At the r2SCAN+SOC level, a LaAg3Al(100) slab (space group I4mm, No. 107) (4.3 Å thick film) (remark: doubtful: it includes the strain energy of another functional's geometry) shows a surface energy of 1.0 J/m².
According to HISS, a CaScNi2Al4(010) slab (space group Amm2, No. 38) (8.0 Å thick film) has a work function of 4.0 eV.
At the HSE06 level, a TaRu5Si4(101) slab (space group P4/mmm, No. 123) (8.6 Å thick film) (remark: doubtful) shows a density of states within about 0.2 eV of the Fermi level of 0.258 states/eV per atom.
According to HSE12s, fluorite-type PtSn2 has a density of states within about 0.4 eV of the Fermi level of 0.266 states/eV per atom.
At the PET-OMat-S (machine-learned potential) level, CoRh3Cu4Al8 (space group Imm2, No. 44) shows a formation energy of -0.6 eV per atom.
According to HSE12s, HfZr2S2Te2Se2 (space group Cm, No. 8) has a computed band gap of 0.0 eV.
At the PBEsol level, the (110) surface of Mg2IrZn2 (space group C2/c) (8.5 Å film) shows a computed band gap of 0.0 eV.
At the r²SCAN level, HfZrAg (space group I4mm) shows a computed band gap of 0.0 eV.
According to PBEsol, a neutral missing Zn atom in Hf2Fe2Zn (space group P4/mbm, No. 127) (30-atom supercell, referenced to the pure elements) has a formation energy of 2.6 eV.
According to r2SCAN+SOC, neutral interstitial Li in Ca2SnGeSe4 (space group P2/m, No. 10) (32-atom supercell, referenced to the pure elements) (remark: doubtful: it includes the strain energy of another functional's geometry) has a formation energy of 0.0 eV.
At the MS-B86bl level, a MoRh4Pt4(100) slab (space group I4/mmm, No. 139) (8.2 Å thick film) (remark: doubtful: it includes the strain energy of another functional's geometry) shows a surface energy of 2.6 J/m².
According to SG4, GaAl7P3As5 (space group Pm, No. 6) has a computed widest gap near the Fermi level of 1.173 eV and a computed gap between filled and empty levels of 1.173 eV.
According to PBEsol+SOC, a Pt substitutional on Cu in CuBC4N4 (space group P-43m, No. 215) (1 out of 4) has a net spin moment of the cell of 0.987 μB, a largest spin moment on one atom of 0.650 μB and a largest orbital moment on one atom, in size of 0.253 μB.
At the LDA level, ThNiSi (space group I41md) (remark: doubtful: it includes the strain energy of another functional's geometry) shows a formation energy of -0.8 eV per atom.
At the PBEsol level, Ca2ScSbO6 (space group Fm-3m) shows an electron effective mass of 0.39 electron masses.
According to vdW-DF3-opt2, a CdHg2S3(100) slab (space group Imm2, No. 44) (12.4 Å thick film) has an electron affinity of 5.2 eV.